Simulation summary

At the GGA-PBE level, Co2Ir2NiCu3 (space group No. 1) (+1.6% biaxial strain in the (001) plane, other dimensions held) shows a density of states within about 0.4 eV of the Fermi level of 1.140 states/eV per atom, a spin polarisation near the Fermi level of -38.18 %, a largest spin moment on one atom of 1.864 μB, an energy relative to the unstrained cell of 9.191 meV/atom and a mean in-plane stress, positive in tension of 7.085 GPa.
At the AM05 level, CuCo7O8 (space group No. 166) (on the lattice of LiCo7O8) (remark: doubtful) shows a density of states within about 0.4 eV of the Fermi level of 1.143 states/eV per atom and a spin polarisation near the Fermi level of -3.60 %.
At the WC level, Ru2PtAg (space group No. 156) (+1.5% biaxial strain in the (0001) plane) shows a density of states within about 0.4 eV of the Fermi level of 0.732 states/eV per atom.
At the r²SCAN level, Au2CuSn3 (space group P63/mcm) (+3% biaxial strain in the (0001) plane, other dimensions held) shows a density of states within about 0.4 eV of the Fermi level of 0.355 states/eV per atom.
According to GGA-PBE, SnPt3SSe7 (space group P3m1) (+0.8% biaxial strain in the (0001) plane) has a density of states within about 0.4 eV of the Fermi level of 0.212 states/eV per atom.
According to GGA-PBE, Hf2Ta3MoC6 (space group No. 8) has a density of states within about 0.4 eV of the Fermi level of 0.320 states/eV per atom.
At the DFT-LDA level, Ge5Si6C5 (space group No. 8) (at 12 GPa) shows a density of states within about 0.4 eV of the Fermi level of 0.202 states/eV per atom.
At the GGA-PBE level, CrTiCN (space group No. 8) (+1.2% uniaxial strain along [010]) shows a density of states within about 0.4 eV of the Fermi level of 0.314 states/eV per atom, a largest spin moment on one atom of 1.943 μB, an energy relative to the unstrained cell of 1.847 meV/atom and a uniaxial stress, positive in tension of 5.441 GPa.
According to GGA-PBE, Ti3WAl8 (space group No. 38) has a density of states within about 0.4 eV of the Fermi level of 0.528 states/eV per atom.
At the vdW-DF-C09 level, orthorhombic WTe2 (-1% uniaxial strain along [010]) shows a density of states within about 0.4 eV of the Fermi level of 0.259 states/eV per atom.
At the r2SCAN+rVV10 level, WV3Se7Te (space group No. 156) shows a density of states within about 0.4 eV of the Fermi level of 0.215 states/eV per atom, a spin polarisation near the Fermi level of -24.16 % and a largest spin moment on one atom of 1.088 μB.
According to GGA-PBE, NbSiC2 (space group P3m1) (-1.6% biaxial strain in the (0001) plane) has a density of states within about 0.4 eV of the Fermi level of 0.386 states/eV per atom, an energy relative to the unstrained cell of 7.600 meV/atom and a mean in-plane stress, positive in tension of -6.162 GPa.
According to r²SCAN, Sr3HfMn2O9 (space group P4mm) has a density of states within about 0.4 eV of the Fermi level of 0.282 states/eV per atom and a largest spin moment on one atom of 2.781 μB.
At the SCAN level, Ta3NbC2 (space group Cm) shows a density of states within about 0.4 eV of the Fermi level of 0.280 states/eV per atom.
At the vdW-DF-C09 level, Co3NiSi8 (space group No. 221) shows a density of states within about 0.4 eV of the Fermi level of 0.296 states/eV per atom.
According to GGA-PBE, Ti2IrNiSi2 (space group No. 11) (-0.75% uniaxial strain along [001]) (remark: doubtful: the average over energy may be far from the value at the Fermi level itself, and can even change the other way) has a density of states within about 0.4 eV of the Fermi level of 0.676 states/eV per atom.
According to BLYP, a sheet of LiF2 (remark: doubtful) has a density of states within about 0.4 eV of the Fermi level of 1.370 states/eV per atom.
At the rSCAN level, Ba3RhMn2O9 (space group No. 160) (remark: doubtful) shows a density of states within about 0.4 eV of the Fermi level of 0.272 states/eV per atom and a spin polarisation near the Fermi level of -68.46 %.
At the DFT-LDA level, Fe9CoPd2 (space group No. 123) (-0.75% biaxial strain in the (001) plane) shows a density of states within about 0.4 eV of the Fermi level of 1.064 states/eV per atom, a spin polarisation near the Fermi level of -28.00 % and a largest spin moment on one atom of 2.702 μB.
At the GGA-PBEsol level, InCuS (space group No. 28) shows a density of states within about 0.4 eV of the Fermi level of 0.194 states/eV per atom.
At the vdW-DF level, In3Ga3Sb2As4 (space group Pm) (remark: doubtful) shows a density of states within about 0.4 eV of the Fermi level of 0.070 states/eV per atom.
At the GGA-PBEsol level, Ir5CoAl6 (space group Cmmm) shows a density of states within about 0.4 eV of the Fermi level of 0.262 states/eV per atom, a spin polarisation near the Fermi level of 20.59 % and a largest spin moment on one atom of 0.578 μB.
According to GGA-PBE, TaVSi4 (space group No. 3) (-1% biaxial strain in the (100) plane) has a density of states within about 0.4 eV of the Fermi level of 0.365 states/eV per atom.
At the r²SCAN level, Au10InBi (space group No. 5) (-1.5% biaxial strain in the (100) plane) shows a density of states within about 0.4 eV of the Fermi level of 0.273 states/eV per atom.